We ran r2SCAN+rVV10 on Ba2EuBiO6 (space group No. 2) and found that its ρ is 7.55 g/cc, its formation energy ΔEcp relative to the most competing phases is -86 meV per atom and its E_coh is 5.21 eV/atom.